Calculated properties

Compound & Space group & System & Functional & Remark & Result \\
\hline
TiSi₄C₅ & I4̄, No. 82 & - & PBEsol+DMFT & - & maximum long-time d-shell magnetic moment in the paramagnetic phase 0.000 μ_B; maximum instantaneous local moment of a d shell 1.407 μ_B \\
ZrNbCGe & P3̄m1, No. 164 & - & PBEsol+DMFT & - & maximum long-time d-shell magnetic moment in the paramagnetic phase 0.080 μ_B; maximum instantaneous local moment of a d shell 1.692 μ_B; QP mass enhancement 1.036 \\
FeCuC₅N₆O & I4mm, No. 107 & -1.2% biaxial strain in the (001) plane & PBEsol+DMFT & - & maximum long-time d-shell magnetic moment in the paramagnetic phase 0.732 μ_B; maximum instantaneous local moment of a d shell 1.520 μ_B \\
TiMoN₂ & P6̄, No. 174 & - & PBEsol+DMFT & - & maximum long-time d-shell magnetic moment in the paramagnetic phase 0.080 μ_B; maximum instantaneous local moment of a d shell 1.738 μ_B; QP mass enhancement 1.118 \\
Pd₄PtAg₄ & I4/mmm, No. 139 & +1% uniaxial strain along [001] & PBEsol+DMFT & - & maximum long-time d-shell magnetic moment in the paramagnetic phase 0.035 μ_B; maximum instantaneous local moment of a d shell 0.644 μ_B; QP mass enhancement 1.044 \\
B1 NbC & - & +2% biaxial strain in the (110) plane & PBEsol+DMFT & - & maximum long-time d-shell magnetic moment in the paramagnetic phase 0.072 μ_B; maximum instantaneous local moment of a d shell 1.656 μ_B; QP mass enhancement 1.061 \\
TiCu₃ & Pm3̄m, No. 221 & - & PBEsol+DMFT & - & maximum long-time d-shell magnetic moment in the paramagnetic phase 0.772 μ_B; maximum instantaneous local moment of a d shell 1.785 μ_B; QP mass enhancement 1.441 \\
pyrochlore Lu₂V₂O₇ & - & at 6 GPa & PBEsol+DMFT & - & maximum long-time d-shell magnetic moment in the paramagnetic phase 0.982 μ_B; maximum instantaneous local moment of a d shell 1.523 μ_B \\
NbPt₂ & I4/mmm, No. 139 & - & PBEsol+DMFT & - & maximum long-time d-shell magnetic moment in the paramagnetic phase 0.115 μ_B; maximum instantaneous local moment of a d shell 1.684 μ_B; QP mass enhancement 1.074 \\
BaNiSn3 & I4mm & +2% biaxial strain in the (001) plane & PBEsol+DMFT & - & maximum long-time d-shell magnetic moment in the paramagnetic phase 0.048 μ_B; maximum instantaneous local moment of a d shell 0.947 μ_B; QP mass enhancement 1.104 \\
PtCuS₂ & Pmna, No. 53 & - & PBEsol+DMFT & - & maximum long-time d-shell magnetic moment in the paramagnetic phase 0.034 μ_B \\
Cu₂SO & Fmmm, No. 69 & - & PBEsol+DMFT & - & maximum long-time d-shell magnetic moment in the paramagnetic phase 0.028 μ_B; maximum instantaneous local moment of a d shell 0.638 μ_B; QP mass enhancement 1.027 \\
L12 TiAl3 & Pm-3m & - & PBEsol+DMFT & - & maximum long-time d-shell magnetic moment in the paramagnetic phase 0.174 μ_B; maximum instantaneous local moment of a d shell 1.657 μ_B; QP mass enhancement 1.132 \\
Ru₂SiGe₃ & P3m1, No. 156 & on the lattice of Sn2SiGe3 & PBEsol+DMFT & doubtful: a control may not isolate what it is meant to, or may not be quite as described & maximum long-time d-shell magnetic moment in the paramagnetic phase 0.126 μ_B; maximum instantaneous local moment of a d shell 1.477 μ_B; QP mass enhancement 1.133 \\
AuCoS₂ & P6₃/mmc, No. 194 & - & PBEsol+DMFT & - & maximum long-time d-shell magnetic moment in the paramagnetic phase 0.020 μ_B; maximum instantaneous local moment of a d shell 1.270 μ_B \\
V₆CN₅ & Amm2, No. 38 & - & PBEsol+DMFT & - & maximum long-time d-shell magnetic moment in the paramagnetic phase 0.078 μ_B; maximum instantaneous local moment of a d shell 1.696 μ_B; QP mass enhancement 1.224 \\
TaNbB4 & Pmma & 2 + 2 superlattice & PBEsol+DMFT & - & maximum long-time d-shell magnetic moment in the paramagnetic phase 0.060 μ_B; maximum instantaneous local moment of a d shell 1.677 μ_B; QP mass enhancement 1.036 \\
RhTeS₂ & C2/m, No. 12 & +2.4% biaxial strain in the (001) plane & PBEsol+DMFT & - & maximum long-time d-shell magnetic moment in the paramagnetic phase 0.020 μ_B; maximum instantaneous local moment of a d shell 1.178 μ_B; QP mass enhancement 1.012 \\
YFeOSe2 & C2/m & - & PBEsol+DMFT & - & maximum long-time d-shell magnetic moment in the paramagnetic phase 1.908 μ_B; maximum instantaneous local moment of a d shell 2.303 μ_B; QP mass enhancement 3.660 \\
PtRhCuAl & P42/mmc & - & PBEsol+DMFT & - & maximum long-time d-shell magnetic moment in the paramagnetic phase 0.069 μ_B; maximum instantaneous local moment of a d shell 1.120 μ_B; QP mass enhancement 1.074 \\
Ti₃Pt₂PdCu₂Al & Amm2, No. 38 & - & PBEsol+DMFT & - & maximum long-time d-shell magnetic moment in the paramagnetic phase 0.275 μ_B; maximum instantaneous local moment of a d shell 1.646 μ_B; QP mass enhancement 1.211 \\
Mg₂CoPtSb₂ & P4̄m2, No. 115 & - & PBEsol+DMFT & - & maximum long-time d-shell magnetic moment in the paramagnetic phase 0.357 μ_B; maximum instantaneous local moment of a d shell 1.371 μ_B; QP mass enhancement 1.409 \\
W₃MoC₄ & Cmm2, No. 35 & - & PBEsol+DMFT & - & maximum long-time d-shell magnetic moment in the paramagnetic phase 0.027 μ_B; maximum instantaneous local moment of a d shell 1.698 μ_B; QP mass enhancement 1.015 \\
NiTe & R3m, No. 160 & on the lattice of PdTe & PBEsol+DMFT & - & maximum long-time d-shell magnetic moment in the paramagnetic phase 0.127 μ_B; maximum instantaneous local moment of a d shell 1.012 μ_B; QP mass enhancement 1.459 \\